formula & symmetry & system & functional & result \\
\hline
MgPbSeTe & P3m1, #156 & - & PET-OMAD-S (machine-learned potential) & wavenumber of the lowest-lying optical phonon at the Brillouin zone centre (negative if imaginary) 15.52 cm^-1 \\
WP & P-6m2, #187 & +3% isotropic strain within the (0001) plane & PET-OMat-S (machine-learned potential) & ΔE vs. the undeformed cell 30.09 meV atom⁻¹; mean in-plane stress (negative in compression) 10.42 GPa \\